Calculated properties

Within HSE, the Sc-Nb-Pd-Sn compound ScNbPd2Sn2 (R3m) is found to have a calculated VBM–CBM gap of 0.7 eV.
the Ti-V-Pd compound Ti2VPd (P4/mmm) was studied in GGA-PBEsol, where its net spin moment equals 0.0 μB per atom.
Within r²SCAN, the Sr2MnSbO6 (112) surface (I4/m) is found to have an ionisation energy of 5.6 eV.
ordered Ge0.5Si0.5O2 (P3121) (temperature: 600, bands: hse06, carriers: electrons, doping: 19) was studied in strained cells' stresses (r2SCAN), where its input longitudinal modulus for the AMSET calculation equals 86 GPa.
Within r²SCAN, the Li-Mg-Ga compound Li3MgGa2 (P63/mmc) is found to have an E_f of -0.3 eV per atom.
Within the bands' velocities (r2SCAN, with PBEsol's spin-orbit correction), Hf3SiN (Cmcm) is found to have a ħω_p (r²SCAN) of 3.40 eV.
Within r²SCAN, cerium titanium oxide (Ce5Ti2O12) (C2/m) (remark: without scattering by electrons or spins; metallic, and in good metals electrons carry most of the heat; the lattice part leaves out scattering by electrons, so may be too high) is found to have a κL along a at 300 K (BTE, r2SCAN) of 4.56 W/m·K, a κL along b at 300 K (r2SCAN, phonon BTE) of 5.36 W/m·K, a c-axis κ_lat at 300 K from first-principles Boltzmann transport (r²SCAN) of 4.22 W/m·K, a directionally averaged lattice thermal conductivity κl at 300 K for a monoisotopic composition (Peierls–Boltzmann equation, r2SCAN) of 4.75 W/m·K and a largest eigenvalue of κ_lat (r2SCAN, phonon BTE, T = 300 K) of 5.36 W/m·K.
Within r²SCAN, HgBeSe2 (I-42d) is found to have a κL along a at 300 K (BTE, r2SCAN) of 1.63 W/m·K, a κL along b at 300 K (r2SCAN, phonon BTE) of 1.63 W/m·K, a c-axis κ_lat at 300 K from first-principles Boltzmann transport (r²SCAN) of 1.43 W/m·K, a MFP below which phonons contribute 50% of κ_lat at 300 K (r²SCAN, BTE) of 77.5 nm, a directionally averaged lattice thermal conductivity κl at 300 K for a monoisotopic composition (Peierls–Boltzmann equation, r2SCAN) of 1.57 W/m·K and a proportion of heat-carrying phonon scattering due to four-phonon interactions in an r2SCAN BTE calculation at 300 K of 24.5 %.
Within isotropic Eliashberg theory in r2SCAN, titanium vanadium carbide (Ti5VC5) (C2/m) is found to have a superconducting transition temperature from isotropic Eliashberg theory of 0.4 K.
BaHgSn (P63/mmc) was studied in r2SCAN+rVV10, where its shear modulus equals 26 GPa and its Young's modulus (Y) equals 63 GPa.
rubidium sodium vanadium oxide (RbNa2VO4) (P21/m) was studied in r2SCAN+U, where its volume per atom equals 16 Å³/atom.
thulium cobalt germanide (TmCoGe) (Pnma) was studied in r²SCAN (remark: 4f moments left out), where its largest site-resolved magnetic moment equals 1.17 μ_B, its saturation magnetic polarisation Js equals 0.00 T, its abs(P(EF)) equals 0.00 % and its energy change from FM to the most stable non-FM ordering equals -62 meV per magnetic atom.
the V-Pd-Al compound VPd6Al (Fm-3m) (gap: HSE06, wavelength: 365, period: 100, width: 30, height: 150) was studied in r2SCAN, with independent particles, where its 365 nm refractive index (RI) of the film equals 1.88 and its imaginary part of the film's refractive index at 365 nm equals 3.18.
Within r2SCAN with the coupling to phonons, Zr3AlN (Cmcm) is found to have a r2SCAN electronic specific heat coefficient γ, including any spin-orbit correction of 8.53 mJ/(mol K²).
Within r2SCAN+rVV10, mercury indium telluride (Hg2In5Te2) (Cmce) is found to have a density ρ of 8.15 g/cm3, a formation energy ΔEcp relative to the most competing phases of 84 meV/atom, an E_coh of 2.32 eV per atom and a total DOS at the Fermi energy of 0.33 per eV per atom.
Within HSE, SnS2 (tin(IV) sulfide) (Fd-3m) is found to have a minimum vertical separation between the two lowest conduction bands near the CBM (HSE06, up to 5 eV) of 0.01 eV and a larger of the average electron and hole effective masses in HSE06 of 0.82 mₑ.
NaPtGe3 (I4mm) was studied in the Boltzmann equation for a metal (on r2SCAN's electron-phonon coupling, with PBEsol's spin-orbit correction), where its r2SCAN electron mean free path at 300 K, including any spin-orbit correction equals 3.9 nm, its ρph(300 K) from r2SCAN with any SOC correction equals 47.60 uOhm cm, its line resistivity at 8 nm linewidth and 300 K (square cross-section, r2SCAN with any spin-orbit coupling correction) equals 63.9 uOhm cm, its τ_Drude (300 K, r2SCAN, SOC-corrected where applicable) equals 4.7 fs, its resistivity along the most resistive direction divided by that along the least resistive (r²SCAN, any spin-orbit correction included) equals 1.13 and its lowest principal value of ρe-ph at 300 K from r2SCAN with any correction for spin-orbit interaction equals 45.83 uOhm cm.
Within r²SCAN, the Ag5SbS4 (110) surface (Cc) is found to have a surface energy per unit area of 0.4 J/m2.
Within r²SCAN, nickel platinum silicide (Ni2PtSi4) (R-3m) is found to have a density ρ of 7.43 g/cm3, a formation energy ΔEcp relative to the most competing phases of 2 meV/atom, an E_coh of 5.28 eV per atom and a total DOS at the Fermi energy of 0.25 per eV per atom.
VO (vanadium monoxide) (Pmmn) was studied in r2SCAN+U, where its calculated Kane energy at the minimum direct band gap equals 0.00 eV, its calculated absorption onset relative to the band gap equals 0.58 eV, its Δn at 589 nm equals 0.148 and its real part of the complex refractive index at 589 nm equals 2.56.
indium niobium sulfide (InNbS2) (P-6m2) was studied in r2SCAN+rVV10, where its E_f equals -1.0 eV per atom.
ordered Mg0.75Hg0.25Te (I-42m) (temperature: 300, mass of: Hg, mass: 24.3) was studied in Boltzmann equation in r2SCAN+rVV10, with Hg's mass set to 24.3, where its off-diagonal share of the phonon thermal conductivity at 300 K from r2SCAN Boltzmann transport with one atomic species assigned a different mass equals 2.35 %, its r2SCAN BTE 4ph share of heat-carrying phonon scattering at T = 300 K with mass substitution on one element equals 27.3 %, its mean free path above which phonons carry half of the heat at 300 K (Boltzmann transport equation, r²SCAN, altered mass for one element) equals 134.8 nm, its lattice thermal conductivity along the a axis at 300 K from the Boltzmann transport equation in r2SCAN with the atomic mass of one element changed equals 5.32 W/m·K, its b-axis lattice thermal conductivity at 300 K (BTE, r2SCAN) with the atomic mass of one element changed equals 5.32 W/m·K and its κph ∥ c (300 K, phonon BTE, DFT-r2SCAN, modified mass for one element) equals 5.41 W/m·K.
Within linear response in r2SCAN, niobium aluminum carbide (Nb5Al2C3) (R-3m) is found to have an electron-phonon mass enhancement parameter λ of 0.35.
Within Meep, on r2SCAN+rVV10, Hf2ZrO (Cc) is found to have a photomask dense-line image contrast of 95.8 % and a best focus (BF) difference between two pitches on the photomask of 7.2 nm.